DFT results

The reaction SiH2Cl2 → SiH2Cl* + Cl* (dissociative adsorption) on Si(100) p(2×2) with buckled dimers and no adsorbates (1.18 nm² cell) was studied in transition-state theory on rev-vdW-DF2//r2SCAN+rVV10 (remark: r2SCAN+rVV10 missed its lab check on barriers; a barrierless path may exist), where its log10 of the rate of crossing the barrier in s⁻¹ (from the gas at 1 Torr, per free site, 200 °C) equals 4.2, its log10 of the rate of crossing the barrier in s⁻¹ (from the gas at 1 Torr, per free site, 300 °C) equals 3.6, its log10 of the rate of crossing the barrier in s⁻¹ (from the gas at 1 Torr, per free site, 400 °C) equals 3.2, its log10 of the rate constant of crossing the barrier in s⁻¹ (from the adsorbed state, 100 °C) equals 10.8, its log10 of the rate constant of crossing the barrier in s⁻¹ (from the adsorbed state, 200 °C) equals 11.0 and its log10 of the rate constant of crossing the barrier in s⁻¹ (from the adsorbed state, 300 °C) equals 11.1.

Within transition-state theory on rev-vdW-DF2//r2SCAN+rVV10, the etch step (*Ge)2(*GeH)Ge(SH) + HBr(g) → (*Ge)2GeBr(SH) + *GeH2 (HBr breaking the Ge-Ge dimer bond) on Ge(100)-(2×1) bearing one H and one SH per dimer, with the SH groups lined up along one side of the row (at a site where one Ge atom starts bonded to S at 2.26, Ge at 2.45, Ge at 2.46, Ge at 2.50 Å, 1.28 nm² cell) (remark: r2SCAN+rVV10 missed its lab check on barriers; a lower path may exist) is found to have a log10 of the rate of crossing the barrier in s⁻¹ (from the gas at 1 Torr, per free site, 25 °C) of -10.3, a log10 of the rate of crossing the barrier in s⁻¹ (from the gas at 1 Torr, per free site, 250 °C) of -4.7, a log10 of the rate of crossing the barrier in s⁻¹ (from the gas at 1 Torr, per free site, 600 °C) of -1.5, a log10 of the rate constant of crossing the barrier in s⁻¹ (from the adsorbed state, 25 °C) of -5.5, a log10 of the rate constant of crossing the barrier in s⁻¹ (from the adsorbed state, 250 °C) of 2.4 and a log10 of the rate constant of crossing the barrier in s⁻¹ (from the adsorbed state, 600 °C) of 6.7.

The etch step (*O)SiF2(CH3) + HCl(g) → *OH + SiClF2(CH3)(g) (HCl breaking the last Si-O back bond) on α-cristobalite SiO$_2$(101) at a single-silanol coverage of 4.9 groups/nm² (1.63 nm² cell) was studied in transition-state theory on RPBE//r2SCAN+rVV10 (remark: r2SCAN+rVV10 missed its lab check on barriers; this method's largest rise lies between other states), where its log10 of the rate of crossing the barrier in s⁻¹ (from the gas at 1 Torr, per free site, 25 °C) equals -21.3, its log10 of the rate of crossing the barrier in s⁻¹ (from the gas at 1 Torr, per free site, 250 °C) equals -11.4 and its log10 of the rate of crossing the barrier in s⁻¹ (from the gas at 1 Torr, per free site, 600 °C) equals -6.0.

Within transition-state theory on rev-vdW-DF2//r2SCAN+rVV10, the reaction H2O(g) + C2H5* → OH* + C2H6(g) (exchange with a surface group; the molecule's H atom bonds to the surface group's C atom, and the rest of the molecule stays on the surface) at a surface Ga atom on otherwise H-covered GaN(0001) (H on three top atoms in four, a neighbouring Ga bears H, 1.05 nm² cell) (remark: not checked against measurements) is found to have a log10 of the rate of crossing the barrier in s⁻¹ (from the gas at 1 Torr, per free site, 700 °C) of 3.8, a log10 of the rate of crossing the barrier in s⁻¹ (from the gas at 1 Torr, per free site, 900 °C) of 3.7, a log10 of the rate of crossing the barrier in s⁻¹ (from the gas at 1 Torr, per free site, 1100 °C) of 3.5, a log10 of the rate constant of crossing the barrier in s⁻¹ (from the adsorbed state, 700 °C) of 8.5, a log10 of the rate constant of crossing the barrier in s⁻¹ (from the adsorbed state, 900 °C) of 9.2 and a log10 of the rate constant of crossing the barrier in s⁻¹ (from the adsorbed state, 1100 °C) of 9.7.